rev-vdW-DF2 predicts that MoOCl₄ on the Si-terminated (112) surface of tetragonal MoSi₂ bearing 6.5 CH₃ species per nm² (periodic surface cell of 1.24 square nanometres) (remark: the surface itself rearranges; the layer rearranges into a higher form than its reference, and a lower one may exist; an adsorbed state may be short-lived; the layer has a lower arrangement that the search missed; may include a further rebuilding of the surface) has a nearest-neighbour Mo_ads–Si_surf distance of 2.40 Å, a shortest adsorbate-surface Mo-Mo bond length of 2.72 Å, a nearest-neighbour Cl_ads–Si_surf distance of 2.21 Å, a nearest-neighbour O_ads–Si_surf distance of 1.67 Å, a nearest-neighbour O_ads–Mo_surf distance of 2.12 Å and a r_max(Mo–Cl), adsorbate-internal bonds of 2.58 Å.